Computed values

Crystal  Space group  Method  Lightness (L*)  CIE 1976 a* coordinate  b* value  C*
Ba2Pd4In5  Fmmm  r2SCAN meta-GGA  80  7  14  15
Ba2Pd6GeSb  C2/m  r2SCAN meta-GGA  76  0.00  -1  1
Eu2PtSi3  P6/mmm  r2SCAN meta-GGA  69  0.00  -3  3
Ru5Al6Ge  Immm  r2SCAN meta-GGA  77  0.00  7  7
CaY2InO  P4/mmm  r2SCAN meta-GGA  79  -4  6  7
CdI2-type PdTe2  -  r2SCAN+rVV10  91  -1  3  3
ZnGaBi  F-43m  r2SCAN meta-GGA  92  -1  1  1
YAgGa3  I4mm  r2SCAN meta-GGA  83  2  2  2
Ca2Cu3AlSi4  P-4m2  r2SCAN meta-GGA  74  -1  0.00  1
Pd2TiSi  Cmcm  r2SCAN meta-GGA  80  0.00  3  3
La2Pd3ZnGe4  P-4m2  r2SCAN meta-GGA  75  -2  3  3
Pd4InSb12  Im-3  r2SCAN+rVV10  80  2  -3  4
La2Rh4Ga3Sn  P-4m2  r2SCAN meta-GGA  79  -3  4  5
CaY3Pt2  Pmc2_1  r2SCAN meta-GGA  77  1  16  16
CaSc4Cu5  P4/mmm  r2SCAN meta-GGA  71  7  16  17
Ti3Rh2  P4/mmm  r2SCAN meta-GGA  73  3  -1  3
AgAu4Ga  Imma  r2SCAN meta-GGA  90  -1  16  16
tetragonal WSi2  -  r2SCAN meta-GGA  74  0.00  -6  6
Y2VB6  P6/mmm  r2SCAN meta-GGA  73  2  7  7
Y3Zn7Ga4  C2/m  r2SCAN meta-GGA  81  1  2  2
CuAgAu  C2/m  r2SCAN meta-GGA  86  5  13  14
BaAg3Zn2  Cmcm  r2SCAN meta-GGA  86  -1  4  4
YbCrMnP2  I-4m2  r2SCAN meta-GGA  71  -1  2  2
Sc2Rh5Si  Pbam  r2SCAN meta-GGA  78  -1  -2  3
Sc6SiTe3Se2  C2/m  r2SCAN meta-GGA  63  -1  2  2
YSnTe3  C2/m  r2SCAN+rVV10  74  -2  0.00  2
MgInTe2  R-3m  r2SCAN+rVV10  70  0.00  11  11
Mg2Pt3In  P-3m1  r2SCAN meta-GGA  80  6  1  6
Ba2Pt4AuIn3  P-4m2  r2SCAN meta-GGA  76  5  2  6
La3Rh4Zn4  Immm  r2SCAN meta-GGA  82  0.00  2  2
Sc2Pt6B  R-3m  r2SCAN meta-GGA  80  1  0.00  1
Ca2Cu2Sn  Immm  r2SCAN meta-GGA  82  0.00  9  9